According to r2SCAN and r2SCAN+rVV10, BaThBr6 (space group Pmma) has a high-frequency dielectric constant of 4.16, an ionic contribution to the dielectric constant of 6.30, a refr. index of 2.04, a refractive index anisotropy (Δn) of 0.133, a below-gap reflectance of 0.117 and an αe of 30.4 Å³ per formula unit.
At the hybrid DFT (HSE06) level, Pr3Mn2Sb3O14 (space group R-3m) shows a high-frequency dielectric constant of 3.96, a refr. index of 1.99, a refractive index anisotropy (Δn) of 0.004, a below-gap reflectance of 0.110 and an αe of 34.5 Å³ per formula unit.